crystal & space group & functional & volume [Å³ per atom] \\
\hline
monoclinic TlCrCl$_{3}$ & C2/c & r2SCAN+U+rVV10 & 25.1 \\
orthorhombic Zr$_{2}$Nb$_{3}$Si$_{4}$ & Pnma & r²SCAN & 16.7 \\